Calculated properties

ordered SrTa₀.₅Nb₀.₅NO₂ (I4, #79) | DFT-LDA (remark: doubtful: it includes the strain energy of another functional's geometry) | mixing enthalpy with respect to I4cm SrNbNO₂ and I4cm SrTaNO₂: 1.938 meV per atom